{"formula": "ordered Cd0.2Zn0.8S", "sg": "R3m", "xc": "DFT (LDA)", "formation enthalpy [eV atom⁻¹]": -0.87}
{"formula": "Au2MgSiTe4", "sg": "I-4", "xc": "WC", "formation enthalpy [eV atom⁻¹]": -0.04}